GGA-PBE gives MgCd2Zn3O6 (P3m1) an E_form of -1.46 eV/atom.
r²SCAN gives actinium nitride (AcN) (P63mc) a compression modulus of 80 GPa.